Computed values

According to r²SCAN with HSE06 band edges, the point defect Nb_Zn in magnesium zinc oxide (MgZnO2) (space group Pmc2_1) (chemically ordered alloy, growth conditions giving the lowest formation energy, Δμ(Nb) = -2.41 eV, Δμ(Zn) = 0 eV with respect to elemental Nb and Zn) (remark: the host itself is unstable; the chemical potentials are unsure; not checked against measurements) has a defect formation energy ΔH_D,q (q = +1, E_F = E_V) of -0.10 eV.
At the r2SCAN level, Cl bound to the Nb vacancy in niobium nitride (Nb4N3) (space group I4/mmm) (most stable of the nonequivalent Nb vacancy sites, Cl with 5 Nb and 8 N neighbors) shows a QTAIM atomic charge q(Cl) of -0.75 e and a chlorine atomic volume V from Bader partitioning of 16.9 Å³.
According to r2SCAN, interstitial K in cubic BAs (space group F-43m) (remark: this charge state isn't settled) has a r_min(K–As), charge state q = -1 of 2.43 Å.
According to PBEsol on HSE06 geometries, the complex formed by Si-site vanadium and C-site P in 4H-SiC (4H polytype, charge 0, spin 1, on the quasi-cubic site of C and the quasi-cubic site of Si, about C3v symmetry, nucleus: Si with 3 C at 1.86 to 1.88 Å and 1 P at 2.15 Å, 3.72 Å from the atom with the most spin, mean of 3 alike) (remark: the isotropic part lacks core polarization) has a ²⁹Si isotropic hyperfine coupling constant of -13.8 MHz and an axial spin-dipolar term b of the ²⁹Si A-tensor (A∥ = a_iso + 2b) of -1.07 MHz.
According to rev-vdW-DF2, CH3OH adsorbed on the Mo(110) surface with 2.3 preadsorbed EtCp ligands per nm² (1.75 nm² of surface per periodic cell) has a d_max(C-H) within the adsorbate of 1.11 Å, a d(C–O) in the adsorbate of 1.43 Å and a d(O–H) in the adsorbate of 0.99 Å.
According to PBEsol on r²SCAN geometries, vacancy-mediated Sn diffusion in tungsten carbide (W2C) (space group P-31m) (substituting for W, as a complex with a vacant W site) (remark: the same calculation in r2SCAN missed its lab check) has a Q at fixed vacancy concentration of 2.43 eV.
At the HSE06 on r²SCAN geometries level, an O atom (bonded to 1 In and 2 Ga; 3.37 Å from the defect) at interstitial H (charge -1; as H on metal; nearest metals Ga at 1.6 Å, In at 2.3 Å, Ga at 3.0 Å, In at 3.1 Å and Ga at 3.2 Å) in amorphous In-Ga mixed oxide with a molar In-to-Ga ratio of 1:5 (remark: such values missed their lab check; a learned potential made the glass; usually not the lowest form at this charge) shows an electric quadrupole coupling constant C_Q of the O-17 nucleus of 5.32 MHz.
At the B2GP-PLYP-D3(BJ)//ωB97X-D3(BJ) level, gaseous MnCp(CO)(CNMe) (name: carbonyl(cyclopentadienyl)(methyl isocyanide)manganese) (remark: not checked against measurements; spin-contaminated) shows a vertical detachment energy (VDE) of the anion of 1.47 eV.
According to harmonic transition-state theory on r²SCAN+rVV10//rev-vdW-DF2, the reaction Si3H8* → SiH3SiHSiH3* + H* on Si-terminated CoSi2(111) precovered with 2.7 Me-amd per nm² (1.49 nm² cell, Me-amd: N,N'-dimethylacetamidinate) (remark: the same calculation in rev-vdW-DF2 missed its lab check on clean surfaces' barriers; the layer rearranges into a lower form than its reference; the layer has a lower arrangement that the search missed; the surface itself rearranges; the layer rearranges into a higher form than its reference, and a lower one may exist) has a common logarithm of the rate constant of the back reaction in s⁻¹ per site, at 300 °C and unit coverages of 0.4.
According to rev-vdW-DF2//r²SCAN+rVV10, the reaction O-SnMe3* + H2O → O-SnMe2(OH)* + CH4 (co-reactant's ligand exchange; following O-H* + SnMe4 → O-SnMe3* + CH4; the grafted Sn is bonded to one O of the surface) on (101) surface of α-cristobalite SiO2 with 4.9 Q³ silanols per nm² (calculated in a cell of 1.63 square nanometers) (remark: r2SCAN+rVV10 missed its lab check on barriers) has an activation energy from the adsorbed state of 1.53 eV, a transition-state energy relative to the separated reactants of 0.82 eV and a reverse energy barrier from the product state before desorption of 1.75 eV.
At the HSE06 ΔSCF on r²SCAN+rVV10 geometries level, a C atom (in C11H10Co2O5; bonded to O and Co, and to Hf of the surface) of the adsorbed product of the step CCTBA → CO* + C11H10Co2O5* (CCTBA dissociates at its Co-C bond) on pristine (-111) facet of m-HfO2 (areal coverage of 0.76 per square nanometer) (remark: not checked against measurements; the product may have lower forms; less sure, as electrons probably drifted into a level that the hole pulls down) shows a core-level C 1s binding-energy shift (relative to C bonded to O and Co in gaseous CCTBA, a mean over 6 such atoms) of -0.83 eV.
According to PBEsol ΔSCF on r²SCAN+rVV10 geometries, a Cl atom (in Cl2Zr; bonded to Zr, and to Si of the surface) of reacted ZrCl4 (split into Cl2Zr (on N and Si) and 2 × Cl (on Si)) on clean β-Si3N4(10-10) surface (areal coverage of 0.76 per square nanometer) (remark: not checked against measurements; other products may be lower) has a chemical shift ΔE_b of the chlorine 2p3/2 binding energy relative to chlorine bonded to zirconium in ZrCl4 vapour of 0.45 eV.
At the ωB97M-V//ωB97X-D3(BJ) level, the protonolysis reaction AlH(CH3)2(g) + CH3CH2OH(g) → Al(CH3CH2O)(CH3)2(g) + H2(g) shows an Eckart-barrier tunneling enhancement factor at the highest saddle point at 100 °C of 1, an Eckart-barrier tunneling enhancement factor at the highest saddle point at 200 °C of 1, an Eckart-barrier tunneling enhancement factor at the highest saddle point at 300 °C of 1 and an Eckart-barrier tunneling enhancement factor at the highest saddle point at 400 °C of 1.
At the r2SCAN level, an O atom (bonded to 2 Ga at 1.80 to 1.86 Å) in amorphous In-Ga-Zn oxide (In:Ga:Zn = 2:3:1) (defect-free, quenched sample 4) (remark: such values missed their lab check; a learned potential made the glass) shows an electric quadrupole coupling constant C_Q of the O-17 nucleus of -5.17 MHz and an electric field gradient asymmetry parameter of 0.84.
According to PBEsol on r²SCAN geometries, the point defect Co_Hf in hafnium boride (HfB2) (space group P6/mmm) (chemical potentials bounded by the elemental phases or spontaneous vacancy formation, competing compounds not considered) (remark: not checked against measurements; may not be converged with the cell's size) has a Co impurity formation energy in the Hf-rich limit, referenced to bulk Co of 4.73 eV and a Co impurity formation energy in the B-rich limit, referenced to bulk Co of 1.49 eV.
At the r2SCAN level, an In atom (bonded to 6 O; 3.85 Å from the defect) at interstitial H (charge -1; as a hydroxyl; nearest metals In at 2.4 Å, In at 2.7 Å, In at 2.7 Å, In at 3.3 Å and In at 3.4 Å) in amorphous In-Zn mixed oxide with a molar In-to-Zn ratio of 2:1 (remark: such values missed their lab check, which had only other elements; a learned potential made the glass; it may ionize in a larger cell; metals trap two of the electrons, and in HSE06 such forms are almost never as stable as charge +1; the sign means little, as η is near 1) shows a ¹¹⁵In quadrupolar coupling constant C_Q of -178 MHz and an electric field gradient asymmetry parameter of 0.94.